{"compound": "silanol-terminated SiO2 (α-cristobalite, (101) face) with 4.9 single ≡Si–OH sites per nm²", "system": "Al atom (in C3H11AlNO3; bonded to H, O and N, and to O of the surface) of the adsorbed product of the step O-AlH2(NMe3)* + O3 → O-AlH(NMe3)(OOOH)* (earlier: AlH3(NMe3) binds at O-H and loses H as H2), areal coverage of 0.61 per square nanometer", "method": "r2SCAN+rVV10", "remark": "the product may have lower forms", "Al-H bond distance [Å]": 1.58, "Al-O bond distance [Å]": 1.80, "Al-N bond distance [Å]": 2.00, "Al–O(surf) bond length [Å]": 1.70, "height above the topmost non-hydrogen atom of the adsorbate-free surface [Å]": 1.3}